DFT results

According to PBEsol on r2SCAN geometries, the recoil ejection of HfF from the surface of a-HfO2, initially bare, with O swapped for 2 F at 7.5 nm⁻² (kick along the outward surface normal applied to HfF as a unit, 1 Hf-O and 5 Hf-F surface bonds, Hf 2.21 Å beneath the topmost atom, 1.19 nm² supercell, T = 0 K) (remark: not checked against measurements; a learned potential made the glass) has an energy to remove a neutral HfF fragment to infinity without any relaxation of 21.07 eV.
At the RPBE on r2SCAN geometries level, the recoil ejection of GeF2 from the surface of initially clean Ge(100)-p(2×2) (asymmetric dimers) with 6.3 HF/nm² added (COM kick to GeF2 along the outward normal, 2 Ge-Ge bonds to slab, group's Ge at depth 3.38 Å from topmost atom, A_cell = 1.28 nm², T = 0 K) (remark: the same calculation in r2SCAN missed its lab check on differences between elements' cohesive energies) shows an energy to remove a neutral GeF2 fragment to infinity without any relaxation of 1.72 eV.
At the r2SCAN+rVV10 on r2SCAN geometries level, the recoil ejection of N from the surface of β-Si3N4(0001) with 6.0 Cl and 6.0 NH per nm² (kick along the outward normal to the N atom, which has 3 N-Si bonds to the surface and lies 1.73 Å below the highest atom, 1.50 nm² cell at 0 K) (remark: not checked against measurements) shows an energy cost of removing a neutral nitrogen atom with all atomic positions fixed of 11.05 eV.
According to RPBE on r2SCAN geometries, the recoil ejection of CH from the surface of diamond(100)-(2×1), with one H on each dimer atom (COM kick to CH along the outward normal, 3 C-C bonds to slab, group's C at depth 1.01 Å from topmost atom, A_cell = 1.01 nm², T = 0 K) (remark: the same calculation in r2SCAN missed its lab check on differences between elements' cohesive energies) has an energy to remove a neutral CH fragment to infinity without any relaxation of 11.06 eV.
At the r2SCAN+rVV10 on r2SCAN geometries level, the recoil ejection of Cl from the surface of Si(110):H (1 H per top Si) + 2.4 HCl/nm² (primary knock-on atom Cl, 1.01 Å deeper than the outermost atom, 1 Cl–Si bond to the slab, directed along the normal toward vacuum, 1.25 nm² cell, 0 K) (remark: the same calculation in r2SCAN missed its lab check on differences between elements' cohesive energies) shows an energy cost of removing a neutral chlorine atom with all atomic positions fixed of 4.65 eV.